formula & theory & Mo-I bond length in the transition state (breaking bond) [angstrom] & forming I-Si bond distance at the TS [angstrom] & abs(ν_imag) at the TS, rigid slab [cm-1] & net Bader charge of the adsorbate at the transition state [e] & zero-point energy correction to the forward activation energy [eV] \\
\hline
MoI4* + Si* → MoI3* + SiI* on tetragonal MoSi2(110) with mixed Mo/Si termination & rev-vdW-DF2 & 5.26 & 2.50 & 27 & -0.80 & -0.01 \\